Rb2CsAs [Fm-3m] by GGA-PBEsol → C44 10.83 GPa, Hill-averaged Poisson ratio 0.283, speed of sound (longitudinal, polycrystalline) 2.384 km/s, polycrystalline transverse sound velocity 1.312 km/s, θD from elastic constants 129.7 K
tetragonal Fe2B by HSE03 (remark: without LO-TO splitting) → top zone-centre optical mode 569 1/cm
Ga3AlP2As2 [P3m1], +0.8% uniaxial strain along [1-100] by GGA-PBEsol (remark: doubtful) → mean electronic dielectric constant ε∞ 11.00, directionally averaged long-wavelength refractive index 3.316
BaLaAg2Zn2 [P-3m1] by GGA-PBEsol → volume per atom 25.1 Å3/atom
YMnCo4 [F-43m] by SevenNet-0 (machine-learned potential) → GH 29.54 GPa, aggregate Young's modulus Y (VRH) 81.39 GPa, C11 137.7 GPa, C12 97.27 GPa, C44 38.13 GPa, Hill-averaged Poisson ratio 0.378
ScBiSbInO6 [R3] by r²SCAN → bulk modulus K 48 GPa
CuFe2V [I-4m2] by MACE-MPA-0 (machine-learned potential) (remark: without LO-TO splitting) → top zone-centre optical mode 223 1/cm
Al2ZrSr2BaO9 [P-3m1], (0001) biaxial strain, ε = +0.5% by r²SCAN → minimum optical phonon frequency ω_min at the Γ point (imaginary modes negative) 109.6 1/cm
BiCaO2Cl [Cmcm] by GGA-PBEsol (remark: without LO-TO splitting) → top zone-centre optical mode 567 1/cm
ZnGaInO4 [R3m], (10-10) biaxial strain, ε = +1% by GGA-PBEsol → volume per atom 11.8 Å3/atom
Ta2Mo2C3 [C2/m] by optB86b-vdW (remark: doubtful: it includes the strain energy of another functional's geometry) → enthalpy of formation -0.43 eV atom⁻¹
AuTa [Pmmn] by r²SCAN (remark: without LO-TO splitting) → top zone-centre optical mode 176 1/cm
ordered Ti2Si0.5Sn0.5 [C2/m] by PET-OMAD-S (machine-learned potential) → minimum optical phonon frequency ω_min at the Γ point (imaginary modes negative) 137.3 1/cm
MnCr2 [Cmcm], (010) biaxial strain, ε = -1.6% by CHGNet 0.3.0 (machine-learned potential) → minimum optical phonon frequency ω_min at the Γ point (imaginary modes negative) 31.74 1/cm
HfTi2GeO8 [Imm2] by HSE → computed minimum vertical band gap 3.220 eV
V4NbZr [F-43m], uniaxially strained by -0.5% along [111] by PET-OMAD-S (machine-learned potential) → ΔE vs. the undeformed cell 0.042 meV/atom, stress along the uniaxial loading direction (positive for tension) -0.147 GPa